We ran DFT-r2SCAN on FeCo2Pt6 [P-31m] and found that its bulk modulus is 232 GPa. When Sb_Ti in monoclinic Ca2O6SnTi [P21/c, no. 14] is calculated with r²SCAN, against HSE06's band edges, the defect's donor level, below the conduction-band bottom is 0.30 eV, the defect's acceptor level, above the valence-band top is 4.54 eV and the defect's deepest level, from the nearer band edge is 0.30 eV. We ran DFT-r2SCAN on the (010) face of monoclinic Cd7Hg8O16Pt [P21/c, no. 14] and found that its surface energy is 0.54 J/m2. We ran r²SCAN+rVV10 on the (010) face of orthorhombic CsCuTe3Th [Cmcm, no. 63] and found that its surface energy is 0.33 J/m2. We ran DFT-r2SCAN on the (10-17) surface of Ti2Ta2AlC3 [R-3m] and found that its surface energy is 2.41 J/m2. In experiments on HfN (Fm-3m), the formation enthalpy is -369.4 kJ/mol (NaCl type). We ran r²SCAN+rVV10 on delta-hafnium nitride and found that its energy of formation is -2.00 eV/atom. When triclinic AlGa3O16Sm4Sr4 [P-1, no. 2] (start: r²SCAN, carriers: both) is calculated with G0W0 from r²SCAN (remark: without spin-orbit coupling), the electron mass by G0W0, in the lightest direction is 0.52 mₑ, the electron mass by G0W0, in the heaviest direction is 0.92 mₑ, the assured density-of-states mass of the electrons by G0W0 is 0.64 mₑ, the complexity factor of the electrons by G0W0 is 1, the assured complexity factor of the electrons by G0W0 is 1 and the hole mass by G0W0, in the lightest direction is 0.83 mₑ. We ran DFT-r2SCAN on hermannroseite (CaCuHO5P) and found that its volume is 10.4 Å³/atom. When the (112) face of tetragonal Re2Ta3 [I4/mmm, no. 139] is calculated with DFT-PBEsol, the surface energy is 3.53 J/m2. We ran BEEF-vdW, on RPBE's structures on the (211) face of tetragonal CuMg2 [I4/mcm, no. 140] (slab: large) and found that its adsorption energy of H by BEEF-vdW is -0.10 eV. Measurements on Nb2C (phase not stated) find a formation enthalpy of -45.4 kcal/mol (298 K). When Nb2C [P-3m1] is calculated with DFT-r2SCAN, the energy of formation is -0.58 eV/atom. We ran DFT-r2SCAN on rhombohedral ordered Ga0.5Al1.5O3 [R3, no. 146] and found that its shear modulus is 146 GPa and its Young's modulus is 367 GPa. When the (011) face of orthorhombic B4C2LaTh [Pbam, no. 55] is calculated with DFT-r2SCAN, the work function is 2.45 eV. When triclinic AuMg23O48ReW7 [P1, no. 1] is calculated with r²SCANh, the theoretical band gap with spin-orbit coupling is 1.90 eV, the density is 6.08 g/cm³ and the energy above competing phases is 91 meV/atom. We ran r²SCAN+rVV10 on NASICON-type Mo2NaO12P3 and found that its net moment is 0.00 μB/atom. When orthorhombic Al3Ba2CsLa4O22Ta2Ti2 [Cmcm, no. 63] is calculated with DFT-HSE06, the theoretical least direct gap is 3.45 eV. When triclinic Ag8IIn7MnSe3Te12 [P1, no. 1] is calculated with r²SCAN+rVV10, the density is 5.84 g/cm³, the energy above competing phases is 24 meV/atom and the cohesive energy is 3.08 eV/atom. We ran DFT-r2SCAN on orthorhombic Mo3OS5 [Cmc21, no. 36] and found that its energy of formation is -1.12 eV/atom. We ran DFT-r2SCAN on orthorhombic CsCuSSe2Zr [Cmcm, no. 63] and found that its density is 5.12 g/cm³ and its cohesive energy is 4.44 eV/atom. We ran DFT-r2SCAN on hexagonal Ge3Sc3Ti2 [P63/mcm, no. 193] and found that its bulk modulus is 100 GPa. When orthorhombic O7PbPdPr2 [Imma, no. 74] is calculated with DFT-r2SCAN, the volume is 13.9 Å³/atom. We ran DFT-r2SCAN on Li4Zn2GaSbSe2S6 [C2] and found that its volume is 21.6 Å³/atom. We ran DFT-r2SCAN on orthorhombic bismuth indate (BiInO3) [Pnma, no. 62] and found that its bulk modulus is 87 GPa. We ran DFT-r2SCAN on hexagonal AcZr35 [P-6m2, no. 187] and found that its shear modulus is 36 GPa and its Young's modulus is 95 GPa. When HoErWB6 [Pbam] is calculated with r²SCAN+rVV10, the energy of formation is -0.69 eV/atom. When monoclinic NH4Mo5S10·2NH3 [Pm, no. 6] is calculated with r²SCAN+rVV10, the shear modulus is 16 GPa and the Young's modulus is 41 GPa. We ran DFT-r2SCAN on monoclinic HfMgS6Y2 [P21/c, no. 14] and found that its shear modulus is 38 GPa and its Young's modulus is 97 GPa. We ran r²SCAN+rVV10 on CsPrTe2 [R-3m] and found that its volume is 41.9 Å³/atom. We ran r²SCAN+rVV10 on the (101) face of tetragonal ordered Na1.5Li1.5Sb [P-4m2, no. 115] and found that its surface energy is 0.48 J/m2. We ran r²SCAN+rVV10 on rhombohedral Li2MgSe4Sn2 [R3m, no. 160] and found that its bulk modulus is 52 GPa. When garnet-type Ge3In2O12Sr3 is calculated with r²SCAN+rVV10, the energy of formation is -2.45 eV/atom. When monoclinic Al17H3P18 [Cm, no. 8] is calculated with the study of doping limits (r²SCAN, against HSE06's band edges), the n-type doping limit below the conduction-band bottom is 0.74 eV, the p-type doping limit above the valence-band top is 1.16 eV and the lower doping limit is 0.74 eV.